Computed values

At the DFT (r2SCAN) level, NdCu2O4 (C2/c) shows a crystal density of 6.86 g/cm³ and a decomposition energy ΔEd (compound minus competing phases) of -42 meV/atom. According to DFT (r2SCAN), In2 S6 Ta3 (P321) has a crystal density of 6.48 g/cm³, an E_coh per atom of 5.29 eV/atom and a density of states at the Fermi energy of 0.236 per eV per atom. At the DFT (r2SCAN) level, In2 Mg3 O6 (C2/m) shows a crystal density of 5.32 g/cm³, a decomposition energy ΔEd (compound minus competing phases) of 90 meV/atom and an E_coh per atom of 4.82 eV/atom. According to DFT (r2SCAN), pyrochlore Cd₂Nb₂O₇ has a crystal density of 6.19 g/cm³, a decomposition energy ΔEd (compound minus competing phases) of 13 meV/atom and an E_coh per atom of 5.52 eV/atom. Experiment gives it a density of 6.2 g/cm³ (cubic). At the r²SCAN+rVV10 level, Ca1 F5 Ga1 (C2/c) shows a crystal density of 3.52 g/cm³ and an E_coh per atom of 4.89 eV/atom. According to r²SCAN+rVV10, H1 K1 Te1 Zn1 (P2₁/m) has a crystal density of 3.56 g/cm³, a decomposition energy ΔEd (compound minus competing phases) of 51 meV/atom and an E_coh per atom of 2.45 eV/atom. At the DFT (r2SCAN) level, Mn2InN (I4/mmm) shows a crystal density of 6.82 g/cm³, a decomposition energy ΔEd (compound minus competing phases) of 25 meV/atom, an E_coh per atom of 3.77 eV/atom and a density of states at the Fermi energy of 0.41 per eV per atom. At the DFT (r2SCAN) level, Ba1 Ge1 Os1 Sc2 (P4/nmm) shows a crystal density of 6.71 g/cm³, a decomposition energy ΔEd (compound minus competing phases) of -62 meV/atom, an E_coh per atom of 5.10 eV/atom and a density of states at the Fermi energy of 0.06 per eV per atom. At the r²SCAN+rVV10 level, Be4 N2 O1 (R3m) shows a crystal density of 2.78 g/cm³, a decomposition energy ΔEd (compound minus competing phases) of 49 meV/atom and an E_coh per atom of 5.71 eV/atom. At the r²SCAN+rVV10 level, NbBe3 (R-3m) shows a crystal density of 4.75 g/cm³, a decomposition energy ΔEd (compound minus competing phases) of -41 meV/atom, an E_coh per atom of 4.86 eV/atom and a density of states at the Fermi energy of 0.29 per eV per atom. As measured, it has a density of 4.726 g/cm³ (X-ray density). According to DFT (r2SCAN), Li2CaO2 (P63/mmc) has a crystal density of 2.76 g/cm³, a decomposition energy ΔEd (compound minus competing phases) of 80 meV/atom and an E_coh per atom of 4.57 eV/atom. According to r²SCAN+D4, C32H34BO4N (P1) has a crystal density of 1.30 g/cm³ and a decomposition energy ΔEd (compound minus competing phases) of 221 meV/atom. According to DFT (r2SCAN), Mn1 N1 (P4/mmm) has a crystal density of 5.67 g/cm³, a decomposition energy ΔEd (compound minus competing phases) of 94 meV/atom, an E_coh per atom of 4.50 eV/atom and a density of states at the Fermi energy of 0.31 per eV per atom. According to r²SCAN+rVV10, Sb1 Se2 Tl1 (C2/m) has a crystal density of 7.19 g/cm³, a decomposition energy ΔEd (compound minus competing phases) of -19 meV/atom and an E_coh per atom of 3.02 eV/atom. According to r²SCAN+rVV10, Bi1 Hf2 In1 O16 Ti4 (P2/c) has a crystal density of 7.06 g/cm³, a decomposition energy ΔEd (compound minus competing phases) of 30 meV/atom and an E_coh per atom of 6.47 eV/atom. At the r²SCAN+rVV10 level, Co1 Nd1 Si1 (P4/nmm) (spin-restricted) shows a crystal density of 6.69 g/cm³ and a density of states at the Fermi energy of 0.148 per eV per atom. At the r²SCAN+rVV10 level, Mg2 N2 Zr1 (P3̄m1) shows a crystal density of 4.10 g/cm³, a decomposition energy ΔEd (compound minus competing phases) of 97 meV/atom, an E_coh per atom of 5.08 eV/atom and a density of states at the Fermi energy of 0.24 per eV per atom. According to DFT (r2SCAN), La4 O12 Ti3 (R3̄) has a crystal density of 6.32 g/cm³, a decomposition energy ΔEd (compound minus competing phases) of 9 meV/atom and an E_coh per atom of 7.01 eV/atom. According to r²SCAN+rVV10, (NH₄)₂InCl₅·H₂O (Pnma) has a crystal density of 2.39 g/cm³, a decomposition energy ΔEd (compound minus competing phases) of -17 meV/atom and an E_coh per atom of 3.31 eV/atom. According to DFT (r2SCAN), Hf2 N1 O5 Ta1 (P2₁/c) has a crystal density of 10.33 g/cm³, a decomposition energy ΔEd (compound minus competing phases) of 28 meV/atom and an E_coh per atom of 7.64 eV/atom. According to DFT (r2SCAN), Al3 Co1 Ti2 (P4̄m2) has a crystal density of 4.41 g/cm³, a decomposition energy ΔEd (compound minus competing phases) of 41 meV/atom, an E_coh per atom of 4.61 eV/atom and a density of states at the Fermi energy of 0.37 per eV per atom. At the DFT (r2SCAN) level, Ir1 O4 Pt1 (Cmmm) shows a crystal density of 11.56 g/cm³, a decomposition energy ΔEd (compound minus competing phases) of 29 meV/atom, an E_coh per atom of 4.79 eV/atom and a density of states at the Fermi energy of 0.32 per eV per atom. According to DFT (r2SCAN), La2WO6 (C2/c) has a crystal density of 7.00 g/cm³, a decomposition energy ΔEd (compound minus competing phases) of -42 meV/atom and an E_coh per atom of 6.93 eV/atom. At the DFT (r2SCAN) level, Hf13 Mo3 N16 (R3m) shows a crystal density of 12.95 g/cm³, a decomposition energy ΔEd (compound minus competing phases) of 102 meV/atom, an E_coh per atom of 7.13 eV/atom and a density of states at the Fermi energy of 0.30 per eV per atom. According to r²SCAN+rVV10, Au4 Br1 Cs4 K1 (P4/mmm) has a crystal density of 6.72 g/cm³ and an E_coh per atom of 2.72 eV/atom. According to DFT (r2SCAN), La1 Rh1 Si2 (Cmcm) has a crystal density of 6.40 g/cm³, a decomposition energy ΔEd (compound minus competing phases) of 5 meV/atom, an E_coh per atom of 5.66 eV/atom and a density of states at the Fermi energy of 0.48 per eV per atom. According to r²SCAN+rVV10, Rb4Tl2PbHg8CdS16 (F222) has a crystal density of 5.88 g/cm³, a decomposition energy ΔEd (compound minus competing phases) of 41 meV/atom and an E_coh per atom of 2.64 eV/atom. According to r²SCAN+rVV10, Si26 Tl3 (R3m) has a crystal density of 3.61 g/cm³, a decomposition energy ΔEd (compound minus competing phases) of 42 meV/atom, an E_coh per atom of 4.52 eV/atom and a density of states at the Fermi energy of 0.06 per eV per atom. At the hybrid DFT (HSE06) level, As16 Be1 Ca7 Mn16 (Cm) shows a crystal density of 4.45 g/cm³ and a decomposition energy ΔEd (compound minus competing phases) of 30 meV/atom. According to DFT (r2SCAN), ordered Sr₀.₅Ca₀.₅Cu₂ (Imm2) has a crystal density of 5.44 g/cm³, a decomposition energy ΔEd (compound minus competing phases) of 68 meV/atom, an E_coh per atom of 3.28 eV/atom and a density of states at the Fermi energy of 0.37 per eV per atom. At the DFT (r2SCAN) level, Ba7 La1 O24 W4 Zn4 (P4̄3m) shows a crystal density of 7.75 g/cm³, a decomposition energy ΔEd (compound minus competing phases) of 34 meV/atom, an E_coh per atom of 5.81 eV/atom and a density of states at the Fermi energy of 0.24 per eV per atom. At the DFT (r2SCAN) level, B2 VRu (Pm-3m) (no spin) shows a crystal density of 9.48 g/cm³, an E_coh per atom of 5.76 eV/atom and a density of states at the Fermi energy of 1.491 per eV per atom.